Calculated properties

We ran ωB97X-D3(BJ) on the gas-phase oxidative addition Ru(PhEt) + SiH2Cl2 → Ru(SiH2Cl)(PhEt)Cl (PhEt: ethylbenzene) and found that its Si-Cl distance (broken bond, in the product) is 3.05 Å, its Si-Cl Mayer bond order (broken bond, in the product) is 0.05, its Ru-Si distance (new bond in the product) is 2.27 Å, its Ru-Si Mayer bond order (new bond in the product) is 0.90, its Ru-Cl distance (new bond in the product) is 2.35 Å and its Ru-Cl Mayer bond order (new bond in the product) is 0.79.
When the [SiCl3(CH2CH2CH3)···Si(OCH3)(OSiH3)3]‡ transition state on the gas-phase pathway to SiCl2(OCH3)(CH2CH2CH3) + SiCl(OSiH3)3 (singlet path; second reactant: a molecular model of a methoxy group; surface modeled: silica) is calculated with ωB97X-D3(BJ), the Si-Cl distance (forming bond) is 2.48 Å and the Si-Cl Mayer bond order (forming bond) is 0.50.
We ran PBE0-D3(BJ) on gaseous SiCl4(C2H4) and found that its Si-Cl distance (centre to ligand) is 2.023 Å, its Si-C distance (centre to ligand) is 4.091 Å, its intrinsic atomic orbital charge on the central Si is 1.13 e and its Bader charge on the central Si is 2.96 e.
When the transition state of the gas-phase reaction MoOF4 + SiCl(OSiH3)3 → Mo(OSi(OSiH3)3)ClF4 (singlet path; second reactant: a molecular model of a chloride; surface modeled: silica) is calculated with ωB97X-D3(BJ), the Si-Cl distance (breaking bond) is 2.44 Å, the Si-Cl Mayer bond order (breaking bond) is 0.47, the Mo-Cl distance (forming bond) is 2.46 Å, the Mo-Cl Mayer bond order (forming bond) is 0.72, the Si-O distance (forming bond) is 1.87 Å and the Si-O Mayer bond order (forming bond) is 0.63.
We ran ωB97X-D3(BJ) on the transition state for MoCl5 + cyclo[OSiH2OSiH2] → Mo(OSiH2OSiH2Cl)Cl4 in the gas phase (doublet path; second reactant: a molecular model of a siloxane ring of two Si; surface modeled: silica) and found that its Si-Cl distance (forming bond) is 2.30 Å and its Si-Cl Mayer bond order (forming bond) is 0.66.
When gaseous SiCl(SH) (name: chloro(sulfanyl)silicon) is calculated with ωB97X-D3(BJ), the Si-Cl distance is 2.080 Å, the Si-S distance is 2.121 Å and the Cl-Si-S angle is 97 degrees.
We ran ωB97X-D3(BJ) on the transition state of the gas-phase ligand exchange InCl3 + SiH2Cl2 → InHCl2 + SiHCl3 (singlet path) and found that its Si-Cl distance (forming bond) is 2.37 Å and its Si-Cl Mayer bond order (forming bond) is 0.65.
When the [HfCl4···SiH(NH2)3]‡ transition state on the gas-phase pathway to HfHCl3 + SiCl(NH2)3 (singlet path; second reactant: a molecular model of a hydride on nitride; surface modeled: silicon nitride) is calculated with ωB97X-D3(BJ) (remark: another of the model's groups binds in the highest saddle, which may lie too low), the Si-Cl distance (forming bond) is 2.12 Å and the Si-Cl Mayer bond order (forming bond) is 0.93.